PBE+D3(BJ) predicts that HfPtS4 (P2/m) (+1% biaxial strain in the (100) plane) has an energy relative to the unstrained cell of 1.632 meV/atom and a mean in-plane stress, positive in tension of 1.429 GPa.
PET-OMat-S (machine-learned potential) predicts that InAg3O2 (Cmce) (-0.5% biaxial strain in the (100) plane) (remark: doubtful: it relaxed to a cell whose proportions differ from the given one's by over 8%) has a volume of 20 Å³/atom.
PET-OMat-S (machine-learned potential) gives Ag4Se3 (R-3m, no. 166) a volume of 21 Å³/atom.
EAM (force field) gives NiAgAl2 (R3m, no. 160) (under biaxial strain of -1.5% in the (0001) plane) (remark: doubtful: it relaxed to a cell whose proportions differ from the given one's by over 8%) an energy relative to the unstrained cell of 4.237 meV/atom and a mean in-plane stress, positive in tension of -2.985 GPa.
PET-OMat-S+D3(BJ) (machine-learned potential) gives hafnium diselenide (HfSe2) (P42/mnm, no. 136) (remark: without LO-TO splitting) a top optical phonon of 249 cm-1.
PET-OMat-S (machine-learned potential) gives Sn2GeSi (Pmm2, no. 25) (under biaxial strain of -1.5% in the (001) plane) an energy relative to the unstrained cell of 3.379 meV/atom and a mean in-plane stress, positive in tension of -1.190 GPa.
PET-MAD-S 1.6 (machine-learned potential) gives In5GaN6 (P3m1) (+1% uniaxial strain along [0001]) a volume of 15 Å³/atom.
PBEsol gives antiperovskite Mn3GaC (Pm-3m) (spins alternating (111) planes) a density of 7.630 g/cm³ and a mean distance to the nearest neighbour of 2.035 Å.